Calculated properties

formula	symmetry	theory	computed band gap [eV]
SrLaMgTaO6	Pc	HSE	5.83
MgHg2Te3	Cc	HSE	0.99